tetragonal intermetallic NbRh in P4/mmm, tetragonal, (100) plane strained biaxially by +0.8% by DFT (PBEsol) → lowest zone-center optical phonon frequency (negative if imaginary) 152.8 1/cm
Ba3In3Ge2SbO14 in P321 by DFT (PBEsol) → lowest zone-center optical phonon frequency (negative if imaginary) -50.92 1/cm, mean electronic dielectric constant ε∞ 3.737, direction-averaged n(0) 1.933, birefringence (ne − no) 0.035
CuAl2-type In₂Cu by r2SCAN meta-GGA → lowest zone-center optical phonon frequency (negative if imaginary) 68.69 1/cm
MnFeNiGa in F-43m, at 5 GPa by MACE-MPA-0 (machine-learned potential) → lowest zone-center optical phonon frequency (negative if imaginary) 218.4 1/cm
Th3Se3H3IBr2 in Cm by rVV10 → lowest zone-center optical phonon frequency (negative if imaginary) 56.44 1/cm
TiCr2 in Fd-3m by PET-OMat-S (machine-learned potential) → lowest zone-center optical phonon frequency (negative if imaginary) 230.9 1/cm
In4AlSb5 in I-4 by r2SCAN meta-GGA → lowest zone-center optical phonon frequency (negative if imaginary) 52.60 1/cm, average κL at 300 K 11.05 W/m·K, lattice contribution to the thermal conductivity normal to the c axis at 300 K 11.19 W/m·K, κL along the c axis at 300 K 10.77 W/m·K, mean κ_lat of the monoisotopic crystal at T = 300 K 11.10 W/m·K
D022 TaPd₃ in I4/mmm, tetragonal, (001) plane strained biaxially by +1.5% by EAM (force field) → lowest zone-center optical phonon frequency (negative if imaginary) 97.46 1/cm
thortveitite-type Y₂Si₂O₇ by r2SCAN+D3(BJ) → lowest zone-center optical phonon frequency (negative if imaginary) 110.2 1/cm, mean electronic dielectric constant ε∞ 3.061, direction-averaged n(0) 1.750; vs measured: Y2Si2O7 (phase not stated): refractive index 1.744 (at 589 nm, greatest principal value)
XA-type Fe₂CoSi, under biaxial strain of +1.5% in the (001) plane, other dimensions fixed by PET-OMat-S (machine-learned potential) → lowest zone-center optical phonon frequency (negative if imaginary) 238.8 1/cm
rhombohedral MgSnTe₂ (magnesium tin telluride) in R3̄m, rhombohedral by r2SCAN meta-GGA → lowest zone-center optical phonon frequency (negative if imaginary) 42.25 1/cm
cubic BeCuP (beryllium copper phosphide) in F4̄3m, cubic by r2SCAN meta-GGA → lowest zone-center optical phonon frequency (negative if imaginary) 217.5 1/cm, average κL at 300 K 4.634 W/m·K, mean κ_lat of the monoisotopic crystal at T = 300 K 4.661 W/m·K
Ba2Zn2O2SeTe in P3m1 by r2SCAN meta-GGA → lowest zone-center optical phonon frequency (negative if imaginary) 42.45 1/cm, mean electronic dielectric constant ε∞ 5.252, direction-averaged n(0) 2.292
rhombohedral NiB₄ (nickel boride) in R3̄m, rhombohedral, (0001) plane strained biaxially by +1% by r2SCAN meta-GGA → lowest zone-center optical phonon frequency (negative if imaginary) 279.4 1/cm
orthorhombic WAlO₄ (tungsten aluminum oxide) in Cmmm, orthorhombic by r2SCAN meta-GGA → lowest zone-center optical phonon frequency (negative if imaginary) 158.5 1/cm
tetragonal intermetallic Sc₄Au₆CuAg in I4mm, tetragonal by r2SCAN meta-GGA → lowest zone-center optical phonon frequency (negative if imaginary) 45.62 1/cm
rhombohedral Ag₂ZrCl₆ (silver zirconium chloride) in R3̄, rhombohedral, (0001) plane strained biaxially by -2% by rVV10 → lowest zone-center optical phonon frequency (negative if imaginary) 32.91 1/cm
trigonal In₂GaAsSb₂ in P3m1, trigonal, (0001) plane strained biaxially by +1.5% by DFT (PBEsol) → lowest zone-center optical phonon frequency (negative if imaginary) 24.30 1/cm
monoclinic Sn₂TiSe₄Te₂ in C2/m, monoclinic, at 3 GPa by rVV10 → lowest zone-center optical phonon frequency (negative if imaginary) -33.93 1/cm
Ag8Al in I4/mmm by GFN1-xTB (tight binding) → lowest zone-center optical phonon frequency (negative if imaginary) 77.12 1/cm
rhombohedral Cd₄Zn₃S₆Se in R3m, rhombohedral, (0001) plane strained biaxially by -1% by HSE06 hybrid DFT → lowest zone-center optical phonon frequency (negative if imaginary) 25.41 1/cm
orthorhombic ordered Mg₀.₅Zn₀.₅S₀.₇₅Te₀.₂₅ in Amm2, orthorhombic, at 2 GPa by DFT (PBEsol) → lowest zone-center optical phonon frequency (negative if imaginary) 41.02 1/cm
monoclinic InAl₂As₂P in Pm, monoclinic by DFT (PBEsol) → lowest zone-center optical phonon frequency (negative if imaginary) 51.78 1/cm, mean electronic dielectric constant ε∞ 10.13, direction-averaged n(0) 3.182
AgIr7 in P4/mmm, -1% biaxial strain in the (110) plane by r2SCAN meta-GGA → lowest zone-center optical phonon frequency (negative if imaginary) 51.41 1/cm
tetragonal Rb₂ZnF₄ (rubidium zinc fluoride) in I4/mmm, tetragonal, lattice fixed to that of Rb₂CdF₄ by DFT (PBEsol) → lowest zone-center optical phonon frequency (negative if imaginary) 33.86 1/cm
orthorhombic SrLaAuSTe₂ in Cmcm, orthorhombic, (001) plane strained biaxially by -1.6% by DFT (PBEsol) → lowest zone-center optical phonon frequency (negative if imaginary) 34.76 1/cm
tetragonal ordered In₀.₅Al₀.₅As₀.₂₅Sb₀.₇₅ in P4̄m2, tetragonal by PET-OMAD-S (machine-learned potential) → lowest zone-center optical phonon frequency (negative if imaginary) 46.94 1/cm
Mg2Ni3In in R-3m by PET-OMat-S (machine-learned potential) → lowest zone-center optical phonon frequency (negative if imaginary) 80.35 1/cm
orthorhombic intermetallic YAl in Cmcm, orthorhombic by DFT (PBEsol) → lowest zone-center optical phonon frequency (negative if imaginary) 122.7 1/cm
rhombohedral CsOsF₆ (cesium osmium fluoride) in R3̄, rhombohedral by DFT (PBEsol) → lowest zone-center optical phonon frequency (negative if imaginary) 43.88 1/cm
2H-NbS2 in P63/mmc, +4.5% shear strain between [1-100] and [0001] by r2SCAN+D3(BJ) → lowest zone-center optical phonon frequency (negative if imaginary) 28.29 1/cm
trigonal Ca₂MgTe₃ (calcium magnesium telluride) in P3̄m1, trigonal by DFT (PBEsol) → lowest zone-center optical phonon frequency (negative if imaginary) 66.59 1/cm, mean electronic dielectric constant ε∞ 7.418, average κL at 300 K 4.000 W/m·K, lattice contribution to the thermal conductivity normal to the c axis at 300 K 3.733 W/m·K, κL along the c axis at 300 K 4.535 W/m·K, mean κ_lat of the monoisotopic crystal at T = 300 K 4.082 W/m·K